When triclinic C12H14Cl2N2Pd (space group No. 2) is calculated with DFT-HSE06, the calculated least direct gap is 4.08 eV and the calculated band gap with spin-orbit coupling is 4.04 eV.

We ran DFT-r2SCAN on hexagonal YbCN3H3 (space group No. 176) and found that its interband ε2 (3 eV) is 0.97 and its interband ε2 (5 eV) is 0.90.

When monoclinic AlRh6Fe (space group No. 12) is calculated with DFT-r2SCAN, the mean Bader basin volume (Fe) is 10.0 Å³, the mean Bader basin volume (Rh) is 15.5 Å³ and the mean Bader basin volume (Al) is 5.5 Å³.

When MgRuCuZn (space group Pmmm) is calculated with DFT-r2SCAN, the quadrupole coupling size (Ru) is 17.0 MHz, the highest NQR line (Ru) is 4.60 MHz, the field gradient Vzz (Cu) is 6.38 ×10²¹ V/m², the field gradient's asymmetry (Cu) is 0.11, the quadrupole coupling size (Cu) is 33.9 MHz and the highest NQR line (Cu) is 17.0 MHz.